DFT results

With LAK on r2SCAN geometries, we obtain for an O atom (bonded to 1 In, 1 Ga and 2 Zn; 2.67 Å from the defect) at interstitial H (charge -1; as H on metal; nearest metals In at 1.8 Å, Zn at 1.9 Å, Zn at 2.1 Å, Zn at 2.3 Å and In at 3.2 Å) in amorphous InGaZnO4 (cooled at 3 K/ps) (remark: such values missed their lab check; a learned potential made the glass; usually not the lowest form at this charge; includes a lasting rearrangement of the glass) a ¹⁷O NMR quadrupolar coupling parameter C_Q of 1.65 MHz.